Relaxed structures from a DFT study of these cases:
- an O vacancy with added 2 H near the interface of amorphous ZrO2 on amorphous SiO2
- an O vacancy near the interface of amorphous ZrO2 on amorphous SiO2

They can include metastable forms and reference structures, such as a clean host or a free molecule. Learned potentials proposed many of the starting structures, and made any amorphous part.

A periodic cell (H2O149Si35Zr40, charge +3, net moment 1 μB), relaxed in r2SCAN:
226
Lattice="11 0 0 0 11 0 0 0 24.5741" pbc="T T T"
Si 7.924 2.307 0.245
Zr 3.225 10.73 0.245
O 7.012 3.7 0.292
O 0.606 8.635 0.428
O 1.151 3.256 0.529
Zr 4.273 7.546 0.888
O 6.977 1.2 1.015
O 9.259 2.741 1.083
Zr 10.632 4.663 1.092
O 8.774 5.761 1.129
O 6.184 8.035 1.244
O 1.522 0.207 1.311
Zr 10.718 10.265 1.292
O 8.928 8.627 1.44
Zr 7.178 10.012 1.548
O 3.938 0.795 1.888
Zr 2.203 2.094 2.04
O 3.304 9.17 1.991
O 8.998 0.058 2.103
O 0.511 5.961 2.361
O 4.103 3.253 2.485
O 3.35 6.613 2.482
Zr 7.727 4.892 2.627
Zr 5.596 1.875 2.771
O 0.164 1.634 2.979
O 7.326 2.936 3.047
O 0.148 9.039 3
O 5.77 10.733 3.048
Zr 9.204 1.867 3.129
O 9.675 4.18 3.148
Zr 1.649 7.628 3.294
O 1.654 3.623 3.398
O 5.818 5.354 3.388
O 7.487 9.104 3.413
Zr 9.292 8.225 3.505
Zr 3.763 4.936 3.635
Zr 3.669 10.4 3.587
O 2.502 1 3.895
O 8.152 6.459 3.908
Zr 0.201 5.024 4.368
O 8.142 0.565 4.524
O 10.824 7.115 4.635
O 2.735 8.703 4.626
O 2.086 5.959 4.664
O 5.295 1.634 4.755
Zr 1.061 2.036 4.935
Zr 6.663 10.077 4.984
O 9.843 2.39 5.22
Zr 6.518 6.187 5.27
O 3.723 3.784 5.399
O 4.635 10.138 5.381
O 0.171 0.184 5.527
O 4.441 6.224 5.549
O 9.096 8.955 5.487
O 7.079 4.287 5.633
O 6.124 8.163 5.593
O 1.099 3.861 5.881
O 9.891 5.226 6.004
Zr 9.207 0.384 6.207
Zr 4.164 8.246 6.248
Zr 4.305 2.108 6.422
Zr 8.691 3.664 6.429
O 2.334 1.353 6.495
Zr 9.887 7.332 6.5
Zr 2.669 5.068 6.647
O 7.355 10.585 6.929
O 7.911 6.638 6.966
O 0.282 8.639 7.222
Zr 1.227 10.672 7.152
O 8.331 1.866 7.323
O 2.704 9.345 7.465
O 0.848 6.024 7.558
O 4.732 0.548 7.807
O 5.832 2.787 7.756
O 3.245 6.79 7.753
O 10.408 0.061 8.03
O 3.308 3.656 8.099
O 5.002 8.691 8.155
Zr 6.731 0.939 8.356
O 5.632 5.672 8.43
O 0.6 3.227 8.511
O 8.873 4.254 8.486
Zr 1.558 7.747 8.556
Zr 7.627 6.104 8.906
O 2.077 0.359 9.006
Zr 10.825 4.923 8.997
O 9.656 6.84 9.059
Zr 3.894 10.184 9.096
Zr 5.112 3.816 9.395
Zr 2.014 2.324 9.549
Zr 4.691 7.167 9.545
O 8.581 1.049 9.757
O 6.862 7.692 9.831
O 3.025 8.35 9.889
O 0.388 9.087 9.918
O 5.951 10.607 9.903
Zr 10.286 10.919 9.996
O 6.39 2.215 10.217
O 7.002 4.578 10.25
O 0.96 6.319 10.197
O 3.927 2.311 10.287
Zr 8.347 3.062 10.286
O 3.808 5.489 10.562
O 0.309 1.491 10.773
O 10.019 4.152 10.824
Zr 10.334 7.648 10.882
O 9.071 9.408 10.932
Zr 7.014 9.308 11.089
O 1.72 3.676 11.245
O 3.738 10.546 11.323
O 5.058 8.275 11.414
Zr 5.227 1.071 11.552
O 8.746 6.666 11.758
Zr 2.198 5.586 11.866
O 7.168 0.251 12.221
H 3.097 2.617 12.208
Zr 10.966 2.953 12.274
Si 4.109 9.269 12.268
O 8.849 2.335 12.366
O 0.567 7.073 12.575
O 3.412 1.904 12.793
Si 7.71 1.458 13.148
O 6.296 2.366 13.109
O 7.181 8.23 13.058
O 2.894 8.612 13.088
Si 8.298 7.013 13.247
O 3.355 5.965 13.45
O 0.77 1.669 13.527
O 0.857 4.392 13.522
O 5.163 9.809 13.463
H 6.085 3.181 13.589
Si 2.285 1.447 13.953
O 9.507 7.759 14.021
O 7.696 5.814 14.145
Si 0.097 7.475 14.106
O 2.524 10.892 14.113
Si 6.152 8.766 14.261
Si 2.304 9.349 14.431
O 8.045 0.993 14.633
O 0.782 8.857 14.561
Si 4.312 6.135 14.733
O 5.346 7.43 14.652
O 9.624 4.226 14.79
O 5.076 4.688 14.892
Si 0.199 4.692 15.001
O 2.695 2.283 15.243
O 0.375 6.295 15.166
O 7.17 9.54 15.249
Si 8.277 4.925 15.398
O 3.101 9.079 15.786
Si 7.933 10.888 15.828
O 7.185 3.846 15.936
O 3.562 6.343 16.159
Si 5.581 3.926 16.262
O 0.679 3.963 16.339
O 9.427 10.792 16.437
O 4.957 2.443 16.461
O 8.692 5.898 16.605
Si 3.409 1.986 16.668
O 3.179 0.446 17.033
O 7.044 0.356 17.081
O 0.395 1.41 17.131
Si 3.475 9.874 17.149
O 5.053 9.783 17.323
Si 0.955 2.898 17.544
O 5.075 4.758 17.557
Si 4.307 6.203 17.603
Si 10.108 0.584 17.7
O 2.566 2.855 17.741
O 5.521 7.247 17.779
Si 6.303 10.367 18.124
Si 8.896 5.782 18.214
O 9.185 1.709 18.446
O 2.716 9.164 18.36
O 10.271 6.51 18.61
O 7.168 9.063 18.571
O 8.802 4.245 18.664
O 3.249 6.54 18.772
O 10.417 10.489 18.841
O 0.221 3.306 18.927
O 7.732 6.523 18.997
Si 6.572 7.6 18.956
Si 9.651 3.031 19.28
Si 2.671 7.938 19.415
O 5.933 0.186 19.455
O 1.167 7.732 19.841
Si 10.672 7.218 20.008
Si 9.805 10.129 20.306
O 5.912 7.494 20.42
O 9.774 8.516 20.405
O 8.318 10.714 20.561
O 3.518 8.376 20.731
Si 6.865 0.386 20.763
O 9.411 2.879 20.882
O 6.984 1.971 21.023
O 10.537 6.105 21.19
O 10.765 10.841 21.398
Si 4.694 7.546 21.473
Si 8.111 2.777 21.85
O 4.064 6.114 21.887
O 6.11 10.713 22.022
O 7.592 4.241 22.297
Si 10.702 6.534 22.747
O 1.032 7.514 22.693
Si 0.317 0.316 22.825
O 0.894 1.844 22.772
O 5.311 8.32 22.78
O 2.512 4.051 22.914
O 5.086 4.068 23.138
Si 3.795 5.054 23.101
O 1.618 10.276 23.144
O 9.4 7.368 23.197
Si 6.045 9.7 23.249
O 8.317 1.984 23.274
Si 6.567 4.564 23.517
Si 1.884 2.766 23.678
Si 1.503 8.669 23.685
O 10.885 5.341 23.827
O 6.627 6.105 23.91
O 7.472 9.41 23.973
O 10.324 0.057 24.05
O 3.071 8.633 24.111
O 2.996 1.764 24.33
O 3.722 5.905 24.469
O 5.212 10.298 24.52
Zr 8.022 7.405 24.551

A periodic cell (H2O149Si35Zr40, charge +2), relaxed in r2SCAN:
226
Lattice="11 0 0 0 11 0 0 0 24.5741" pbc="T T T"
O 7.029 3.692 0.061
Zr 8.027 7.373 0.053
Si 7.989 2.374 0.164
Zr 3.262 10.767 0.246
O 1.178 3.292 0.548
O 0.732 8.672 0.482
O 7.045 1.262 0.945
Zr 4.312 7.572 0.902
O 9.3 2.811 1.056
Zr 10.6 4.671 1.141
O 6.226 8.009 1.198
O 1.565 0.274 1.305
Zr 10.763 10.316 1.265
O 8.694 5.873 1.45
O 9.023 8.722 1.381
Zr 7.252 10.094 1.48
O 3.955 0.865 1.895
O 9.05 0.139 2.031
O 3.332 9.227 1.958
Zr 2.233 2.15 2.072
O 0.606 5.939 2.322
O 4.182 3.34 2.494
O 3.427 6.675 2.51
Zr 5.669 1.939 2.733
O 0.222 1.649 3.001
O 7.376 3.029 2.998
O 0.193 9.131 2.984
O 5.815 10.78 2.962
Zr 9.254 1.931 3.109
Zr 7.835 5.018 3.121
O 9.79 4.179 3.227
Zr 1.672 7.69 3.26
O 7.509 9.092 3.3
O 1.709 3.633 3.438
Zr 9.334 8.266 3.407
Zr 3.694 10.458 3.551
Zr 3.879 5.002 3.675
O 5.901 5.455 3.663
O 2.572 1.061 3.979
O 8.3 6.624 4.334
O 8.158 0.61 4.391
Zr 0.337 5.051 4.375
O 10.896 7.15 4.493
O 2.701 8.791 4.606
O 5.377 1.694 4.702
O 2.165 6.02 4.676
Zr 6.693 10.076 4.866
Zr 1.12 2.049 5.005
O 9.96 2.373 5.229
O 9.202 9.099 5.342
O 4.691 10.169 5.278
O 3.874 3.87 5.412
O 7.537 4.374 5.533
O 0.27 0.193 5.622
O 6.158 8.168 5.55
Zr 6.498 6.183 5.699
O 4.435 6.31 5.664
O 1.231 3.895 5.886
Zr 9.211 0.383 6.089
O 10.129 5.321 6.1
Zr 4.152 8.372 6.248
Zr 9.799 7.344 6.305
Zr 4.455 2.165 6.415
Zr 8.997 3.648 6.624
O 2.398 1.578 6.709
Zr 2.759 5.177 6.652
O 7.31 10.62 6.765
O 8.014 6.751 7.122
O 8.388 1.822 7.24
O 0.455 8.134 7.202
Zr 0.915 10.178 7.177
O 2.798 9.611 7.465
O 4.841 0.502 7.64
O 3.26 6.951 7.708
O 5.92 2.785 7.783
O 9.91 10.409 7.829
O 3.403 3.688 8.028
O 1.207 5.556 8.054
O 5.091 8.755 8.061
O 0.045 3.009 8.188
O 5.783 5.772 8.22
Zr 6.789 0.873 8.266
Zr 1.847 2.252 8.604
O 8.798 4.233 8.615
O 1.082 0.368 8.811
Zr 1.626 7.46 8.852
Zr 7.769 6.061 9.045
Zr 3.979 10.313 9.085
Zr 10.829 4.674 9.319
O 9.801 6.563 9.312
Zr 5.08 3.986 9.376
Zr 4.85 7.31 9.454
O 3.416 1.362 9.689
O 6.042 10.486 9.746
O 8.382 1.114 9.75
O 3.15 8.464 9.834
O 0.405 8.952 9.802
Zr 10.19 10.779 9.819
O 6.899 7.635 9.915
O 6.868 4.645 10.299
O 3.883 5.633 10.284
O 5.888 2.316 10.463
O 1.362 3.566 10.473
O 1.089 6.226 10.548
Zr 8.008 2.95 10.617
O 9.079 9.321 10.835
O 9.805 3.849 11.047
Zr 10.41 7.635 11.044
Zr 7.055 9.374 11.095
O 10.889 1.046 11.158
Zr 4.198 1.734 11.485
O 5.097 8.374 11.472
O 3.824 10.64 11.491
Zr 2.523 4.89 11.581
O 8.853 6.661 11.951
Zr 0.128 2.706 12.11
O 7.197 10.943 12.326
Si 4.184 9.352 12.386
O 8.049 2.417 12.548
O 2.441 2.167 12.568
O 0.421 7.614 12.738
O 7.213 8.241 13.126
Si 7.189 1.246 13.235
H 3.108 7.048 13.215
O 2.937 8.63 13.19
O 5.56 1.775 13.292
O 0.974 4.412 13.252
O 3.434 6.111 13.384
Si 8.319 7.042 13.402
O 5.162 9.794 13.642
O 1.96 10.863 13.802
O 0.311 1.892 13.947
Si 1.851 1.453 13.95
H 5.202 1.851 14.194
O 7.632 5.836 14.225
Si 0.028 7.562 14.294
Si 6.195 8.757 14.33
O 9.42 7.741 14.37
Si 2.204 9.432 14.456
O 9.639 4.254 14.585
Si 0.241 4.626 14.723
O 5.397 7.409 14.711
O 7.594 0.973 14.763
O 5.015 4.67 14.839
Si 4.38 6.154 14.761
O 0.448 6.199 15.035
O 0.848 8.767 14.986
O 2.825 1.922 15.126
Si 8.338 4.882 15.342
O 7.152 9.451 15.42
O 3.224 9.492 15.685
O 7.207 3.848 15.91
Si 7.807 10.874 15.926
O 0.721 3.854 16.056
O 3.57 6.387 16.142
Si 5.607 3.906 16.176
O 4.996 2.403 16.298
O 9.36 10.882 16.383
Si 3.459 1.94 16.614
O 8.856 5.765 16.587
O 0.452 1.374 17.059
O 6.986 0.272 17.25
Si 3.458 9.93 17.217
O 3.297 0.524 17.334
Si 0.978 2.91 17.345
O 2.594 2.951 17.521
O 5.04 4.687 17.48
Si 10.132 0.595 17.633
Si 4.327 6.157 17.579
O 4.981 9.659 17.573
O 5.588 7.137 17.769
Si 8.999 5.745 18.196
O 2.537 9.062 18.2
Si 6.258 10.288 18.293
O 9.255 1.731 18.404
O 10.369 6.471 18.634
O 0.278 3.371 18.731
O 8.832 4.241 18.725
O 3.261 6.499 18.733
O 7.137 8.999 18.723
O 10.434 10.488 18.771
O 7.842 6.526 18.941
Si 6.6 7.493 18.979
Si 9.756 3.039 19.228
Si 2.681 7.911 19.338
O 5.928 0.143 19.609
O 1.252 7.646 19.949
Si 10.725 7.196 20.038
Si 9.88 10.144 20.265
O 5.929 7.238 20.42
O 9.866 8.533 20.375
O 3.655 8.457 20.521
O 8.393 10.707 20.561
Si 6.969 0.428 20.811
O 9.616 2.861 20.839
O 7.162 2.016 20.939
O 10.509 6.13 21.249
O 10.869 10.87 21.332
Si 4.704 7.585 21.407
Si 8.29 2.807 21.783
O 3.908 6.277 21.924
O 7.725 4.274 22.146
O 6.263 10.895 22.157
O 5.353 8.45 22.628
Si 0.387 0.327 22.784
O 0.958 1.863 22.778
Si 10.667 6.585 22.8
O 1.042 7.503 22.755
O 5.15 4.195 22.884
O 2.545 4.105 22.954
Si 3.831 5.121 23.076
O 1.681 10.28 23.129
O 8.489 2.03 23.215
Si 6.097 9.75 23.249
Si 6.649 4.598 23.324
O 9.417 7.475 23.257
Si 1.925 2.803 23.7
O 6.756 6.137 23.727
Si 1.568 8.675 23.699
O 10.761 5.373 23.882
O 10.382 0.038 23.99
O 7.499 9.396 23.986
O 3.147 8.635 24.076
O 3.051 1.807 24.327
O 3.874 5.89 24.496
O 5.251 10.307 24.536

A periodic cell (H2O149Si35Zr40, charge +2), relaxed in r2SCAN:
226
Lattice="11 0 0 0 11 0 0 0 24.5741" pbc="T T T"
O 7.015 3.705 0.071
Zr 8.035 7.379 0.067
Si 7.986 2.395 0.175
Zr 3.268 10.78 0.233
O 0.749 8.691 0.496
O 1.188 3.301 0.551
O 7.041 1.277 0.95
Zr 4.325 7.592 0.892
O 9.296 2.834 1.07
Zr 10.612 4.676 1.151
O 6.238 8.017 1.214
O 1.582 0.288 1.304
Zr 10.771 10.34 1.275
O 9.033 8.742 1.381
O 8.708 5.892 1.481
Zr 7.255 10.098 1.475
O 3.967 0.879 1.888
O 9.048 0.157 2.029
O 3.333 9.236 1.955
Zr 2.241 2.159 2.071
O 0.623 5.952 2.326
O 4.193 3.359 2.496
O 3.448 6.686 2.504
Zr 5.682 1.953 2.717
O 0.226 1.637 2.997
O 7.385 3.043 3.011
O 0.201 9.146 2.988
O 5.826 10.789 2.957
Zr 9.262 1.939 3.117
O 9.809 4.186 3.243
Zr 7.86 5.029 3.152
Zr 1.679 7.702 3.237
O 7.519 9.099 3.299
O 1.695 3.628 3.444
Zr 9.343 8.274 3.405
Zr 3.709 10.472 3.539
Zr 3.918 5.027 3.672
O 5.929 5.467 3.686
O 2.587 1.072 3.98
O 8.169 0.62 4.395
Zr 0.351 5.068 4.381
O 8.326 6.638 4.367
O 10.915 7.165 4.492
O 2.718 8.796 4.594
O 5.388 1.699 4.688
O 2.186 6.03 4.667
Zr 6.705 10.082 4.864
Zr 1.134 2.061 5.005
O 9.983 2.38 5.237
O 9.215 9.117 5.334
O 4.7 10.188 5.273
O 3.89 3.872 5.406
O 6.16 8.172 5.545
O 0.29 0.2 5.622
O 7.585 4.393 5.566
Zr 6.521 6.19 5.737
O 4.452 6.31 5.657
O 1.248 3.917 5.894
Zr 9.229 0.385 6.088
O 10.172 5.348 6.136
Zr 4.143 8.382 6.215
Zr 9.812 7.367 6.305
Zr 4.46 2.151 6.391
Zr 2.776 5.188 6.621
O 2.409 1.596 6.709
Zr 9.05 3.653 6.659
O 7.325 10.623 6.764
O 8.039 6.778 7.147
O 8.414 1.825 7.246
O 0.481 8.135 7.207
Zr 0.937 10.198 7.183
O 2.823 9.645 7.459
O 4.862 0.517 7.648
O 3.259 6.987 7.673
O 5.948 2.779 7.754
O 9.922 10.394 7.818
O 3.433 3.7 8.024
O 5.12 8.766 8.034
O 0.053 3.042 8.18
O 1.333 5.518 8.172
O 5.813 5.772 8.202
Zr 6.817 0.866 8.274
Zr 1.855 2.282 8.618
O 8.81 4.228 8.645
O 1.076 0.4 8.809
Zr 1.623 7.491 8.874
Zr 7.801 6.06 9.061
Zr 3.995 10.353 9.097
Zr 5.155 3.91 9.326
O 9.835 6.551 9.328
Zr 10.851 4.662 9.381
H 3.044 5.357 9.384
Zr 4.891 7.364 9.381
O 3.428 1.389 9.683
O 6.065 10.466 9.729
O 8.407 1.12 9.754
O 3.163 8.475 9.803
O 0.406 8.96 9.812
Zr 10.177 10.761 9.818
O 6.919 7.639 9.896
O 3.702 5.602 10.069
O 6.861 4.635 10.303
O 5.925 2.263 10.428
O 1.375 3.559 10.498
O 1.086 6.256 10.612
Zr 8.022 2.935 10.654
O 9.063 9.313 10.835
O 9.829 3.808 11.074
Zr 10.408 7.638 11.075
Zr 7.042 9.365 11.126
O 10.876 0.98 11.188
O 5.087 8.342 11.414
O 3.857 10.628 11.43
Zr 4.205 1.744 11.499
Zr 2.43 5.005 11.836
O 8.854 6.645 11.963
Zr 0.182 2.642 12.101
Si 4.149 9.31 12.338
O 7.193 10.962 12.305
O 2.429 2.111 12.55
O 8.022 2.426 12.581
O 0.4 7.597 12.758
O 7.222 8.227 13.125
O 2.886 8.674 13.126
Si 7.168 1.238 13.25
O 5.54 1.768 13.293
O 0.941 4.395 13.288
O 3.494 5.858 13.269
Si 8.327 7.03 13.422
O 5.162 9.753 13.572
Si 1.894 1.481 13.999
O 0.339 1.859 13.951
O 2.124 10.911 14.038
H 5.192 1.955 14.181
O 7.651 5.82 14.245
Si 0.034 7.571 14.321
Si 6.144 8.698 14.305
O 9.421 7.749 14.385
Si 2.273 9.379 14.471
O 9.634 4.221 14.624
Si 4.349 6.053 14.635
O 5.359 7.334 14.603
O 7.556 0.932 14.77
Si 0.22 4.621 14.776
O 5.093 4.619 14.855
O 0.862 8.788 14.973
O 2.843 2.175 15.086
O 0.433 6.196 15.056
Si 8.337 4.866 15.374
O 7.061 9.41 15.429
O 3.304 9.258 15.702
Si 7.724 10.831 15.94
O 7.234 3.832 15.984
O 3.548 6.305 16.035
O 0.72 3.854 16.1
Si 5.624 3.904 16.22
O 5.006 2.401 16.367
O 9.269 10.85 16.428
Si 3.448 1.971 16.578
O 8.879 5.763 16.598
O 3.212 0.473 17.068
O 0.38 1.367 17.055
O 6.869 0.259 17.231
Si 3.398 9.887 17.185
Si 0.954 2.878 17.372
O 5.025 4.71 17.497
Si 4.305 6.182 17.479
Si 10.068 0.589 17.647
O 2.566 2.875 17.58
O 5.575 7.169 17.652
O 4.86 9.676 17.762
Si 8.974 5.748 18.207
O 2.406 9.117 18.191
Si 6.199 10.306 18.338
O 9.203 1.73 18.429
O 3.245 6.576 18.628
O 10.335 6.479 18.66
O 7.101 9.016 18.714
O 0.251 3.349 18.752
O 8.81 4.251 18.759
O 10.397 10.493 18.789
O 7.792 6.537 18.9
Si 6.548 7.503 18.905
Si 9.728 3.038 19.243
Si 2.637 7.944 19.294
O 5.935 0.183 19.651
O 1.244 7.61 19.957
Si 10.712 7.195 20.056
O 5.853 7.23 20.334
Si 9.868 10.148 20.288
O 9.867 8.539 20.408
O 3.61 8.482 20.488
O 8.385 10.709 20.607
Si 6.974 0.457 20.848
O 9.618 2.871 20.859
O 7.167 2.044 20.967
O 10.498 6.129 21.27
O 10.87 10.881 21.341
Si 4.669 7.608 21.355
Si 8.297 2.832 21.805
O 3.888 6.303 21.91
O 7.737 4.3 22.171
O 6.264 10.941 22.2
O 5.356 8.475 22.563
Si 0.39 0.342 22.788
O 0.962 1.876 22.782
Si 10.669 6.592 22.814
O 1.043 7.51 22.769
O 5.149 4.226 22.875
O 2.545 4.123 22.954
Si 3.826 5.15 23.062
O 1.683 10.294 23.134
O 8.499 2.052 23.235
Si 6.095 9.748 23.239
Si 6.644 4.619 23.334
O 9.424 7.484 23.276
Si 1.933 2.817 23.698
O 6.75 6.155 23.749
Si 1.572 8.686 23.704
O 10.763 5.381 23.899
O 10.39 0.054 24
O 7.495 9.386 23.98
O 3.156 8.649 24.066
O 3.062 1.82 24.319
O 3.872 5.915 24.485
O 5.252 10.28 24.544

A periodic cell (H2O149Si35Zr40, charge +2), relaxed in r2SCAN:
226
Lattice="11 0 0 0 11 0 0 0 24.5741" pbc="T T T"
Zr 7.997 7.324 0.048
Si 7.997 2.272 0.201
O 7.013 3.594 0.218
Zr 3.218 10.701 0.196
O 0.645 8.589 0.417
O 1.165 3.253 0.53
O 7.041 1.135 0.936
Zr 4.285 7.511 0.862
O 9.332 2.707 1.04
Zr 10.604 4.649 1.109
O 8.724 5.701 1.23
O 6.198 8.018 1.24
O 1.542 0.193 1.328
Zr 10.751 10.222 1.261
O 8.959 8.6 1.446
Zr 7.241 9.992 1.518
O 3.93 0.796 1.826
O 3.314 9.143 1.915
Zr 2.232 2.112 2.036
O 9.073 0.068 2.065
O 0.526 5.952 2.356
O 4.167 3.253 2.461
O 3.388 6.576 2.468
Zr 5.66 1.855 2.593
O 7.393 2.889 2.922
Zr 7.761 4.89 2.857
O 5.751 10.682 2.922
O 0.268 1.641 3.007
O 0.205 9.041 2.982
Zr 9.287 1.869 3.118
O 9.752 4.145 3.175
Zr 1.681 7.602 3.256
O 1.743 3.65 3.405
O 5.83 5.398 3.409
O 7.567 9.207 3.417
Zr 9.339 8.279 3.545
Zr 3.673 10.395 3.508
Zr 3.803 4.907 3.673
O 2.689 1.104 3.972
O 8.2 6.577 3.967
Zr 0.26 5.041 4.388
O 8.244 0.579 4.472
O 2.795 8.722 4.54
O 5.592 1.575 4.588
O 10.889 7.131 4.644
O 2.143 5.973 4.662
Zr 6.63 10.218 4.907
Zr 1.122 2.058 4.972
O 9.935 2.408 5.217
O 7.372 4.363 5.259
Zr 6.53 6.273 5.327
O 6.033 8.254 5.361
O 4.574 10.339 5.365
O 3.786 3.709 5.462
O 9.201 9.001 5.519
O 0.25 0.199 5.566
O 4.477 6.192 5.6
O 1.16 3.887 5.892
O 9.971 5.25 6.04
Zr 4.351 1.824 6.12
Zr 9.263 0.338 6.182
Zr 4.125 8.28 6.219
Zr 8.766 3.67 6.39
O 2.344 1.39 6.543
Zr 9.936 7.346 6.524
Zr 2.726 5.085 6.687
O 7.356 10.583 6.833
O 7.895 6.676 6.91
O 8.328 1.863 7.208
O 0.311 8.634 7.263
Zr 1.268 10.726 7.254
O 2.722 9.386 7.427
O 5.76 2.83 7.514
O 0.913 5.989 7.638
O 4.759 0.605 7.728
O 3.26 6.871 7.718
O 10.38 0.044 8.04
O 5.083 8.741 7.979
Zr 6.736 0.973 8.249
O 5.624 5.674 8.349
O 3.169 3.928 8.352
O 0.522 3.159 8.524
O 8.872 4.245 8.476
Zr 1.588 7.771 8.601
Zr 7.607 6.076 8.869
O 9.656 6.828 8.997
O 2.127 0.417 9.069
Zr 10.85 4.897 9.056
Zr 4.045 10.156 9.088
Zr 5.161 3.809 9.159
Zr 4.776 7.346 9.535
Zr 1.983 2.359 9.607
O 8.575 1.155 9.686
H 3.13 5.213 9.815
O 6.911 7.649 9.832
O 6.006 10.777 9.833
O 3.055 8.442 9.855
O 0.366 9.139 9.941
O 6.361 2.272 10.01
Zr 10.191 10.927 10.004
O 6.948 4.613 10.219
O 3.936 2.404 10.318
Zr 8.297 3.096 10.321
O 0.911 6.386 10.251
O 3.611 5.61 10.566
O 0.278 1.479 10.814
Zr 10.232 7.702 10.816
O 8.958 9.401 10.811
O 9.933 4.189 10.867
Zr 6.803 9.273 11.021
O 1.536 3.809 11.161
O 4.008 10.554 11.443
Zr 5.224 1.291 11.473
O 4.999 8.102 11.645
O 8.756 6.664 11.788
Zr 1.947 5.648 12.05
O 7.065 0.146 12.134
O 8.825 2.225 12.334
Zr 10.899 2.919 12.251
Si 4.139 9.234 12.405
O 0.469 7.133 12.622
O 6.247 2.332 12.888
O 3.591 1.994 13.002
Si 7.57 1.396 13.053
O 7.14 8.206 13.078
O 2.801 8.677 13.114
Si 8.254 7.01 13.256
O 0.856 1.777 13.521
H 4.096 2.695 13.452
O 0.777 4.46 13.517
O 3.269 5.999 13.496
O 5.118 9.733 13.656
Si 2.335 1.502 14.011
O 7.661 5.787 14.13
O 9.419 7.768 14.094
Si 0.004 7.529 14.157
O 2.463 10.935 14.157
Si 6.156 8.683 14.33
O 7.912 0.915 14.548
Si 2.222 9.396 14.462
O 0.693 8.913 14.595
O 5.354 7.339 14.736
O 9.587 4.218 14.831
Si 4.252 6.112 14.777
O 4.932 4.631 14.93
Si 0.143 4.73 15.019
O 0.322 6.332 15.193
O 2.679 2.311 15.337
O 7.192 9.439 15.32
Si 8.216 4.917 15.392
O 2.991 9.098 15.831
Si 7.894 10.86 15.779
O 7.13 3.857 15.959
O 3.494 6.349 16.2
Si 5.531 3.904 16.27
O 0.688 3.999 16.332
O 9.406 10.834 16.37
O 4.936 2.416 16.547
O 8.633 5.909 16.594
Si 3.387 1.983 16.759
O 7.027 0.343 17.049
O 3.13 0.447 17.123
O 0.367 1.444 17.101
Si 3.433 9.871 17.182
O 5.018 9.784 17.293
Si 0.927 2.925 17.536
Si 10.077 0.604 17.645
O 5.04 4.752 17.571
Si 4.271 6.191 17.623
O 2.527 2.867 17.808
O 5.48 7.246 17.782
Si 6.277 10.363 18.087
Si 8.845 5.785 18.197
O 9.146 1.716 18.398
O 2.724 9.148 18.417
O 8.735 4.246 18.64
O 10.232 6.489 18.602
O 7.136 9.061 18.553
O 3.24 6.518 18.82
O 10.399 10.502 18.783
O 0.164 3.337 18.899
Si 6.536 7.605 18.947
O 7.7 6.533 19.004
Si 9.6 3.036 19.237
O 5.916 0.183 19.425
Si 2.651 7.912 19.454
O 1.138 7.691 19.84
Si 10.634 7.2 19.999
Si 9.805 10.134 20.255
O 5.873 7.512 20.41
O 9.759 8.523 20.364
O 8.325 10.727 20.508
Si 6.856 0.352 20.733
O 9.377 2.863 20.834
O 3.47 8.345 20.792
O 6.952 1.929 21.041
O 10.465 6.102 21.191
O 10.775 10.832 21.35
Si 4.677 7.515 21.486
Si 8.101 2.748 21.824
O 4.067 6.066 21.866
O 6.132 10.614 21.971
O 7.557 4.207 22.26
O 0.987 7.485 22.673
Si 0.308 0.286 22.793
O 0.866 1.823 22.768
Si 10.644 6.519 22.753
O 5.322 8.252 22.799
O 2.482 4.029 22.888
O 5.056 4.024 23.134
Si 3.776 5.02 23.085
O 1.612 10.245 23.116
O 8.397 1.959 23.228
O 9.35 7.347 23.226
Si 6.059 9.645 23.235
Si 6.549 4.502 23.502
Si 1.863 2.748 23.667
Si 1.51 8.628 23.653
O 10.828 5.321 23.831
O 6.614 6.037 23.927
O 7.476 9.354 23.975
O 10.323 10.995 24.014
O 3.081 8.593 24.053
O 2.983 1.74 24.287
O 3.692 5.882 24.443
O 5.197 10.292 24.457
